## bare Ir(111) surface, Cl atom (bonded to Ge) of intact adsorbed GeCl4, coverage 0.98 × 10¹⁴ cm⁻²
r²SCAN on r²SCAN+rVV10 geometries results
remark: partly dissociated, with a bond stretched by over 18%; at best metastable, as a reacted form is lower
ground-state QTAIM charge of Cl: -0.47 e

## Ge(100)-(2×1):Cl with Cl–Ge–Ge–Cl dimers, surface Cl atom (bonded to Hf of the adsorbate; 0.1 Å above the adsorbate-free surface's top heavy atom) beside reacted Hf(NMe2)4 (turned into C8H24ClHfN4 (with Cl from the slab, on Ge)), coverage 0.78 × 10¹⁴ cm⁻²
r²SCAN on r²SCAN+rVV10 geometries results
remark: other products may be lower
ground-state QTAIM charge of Cl: -0.70 e
atoms-in-molecules (AIM) charge on Cl with the core vacancy present and its charge counted: -0.04 e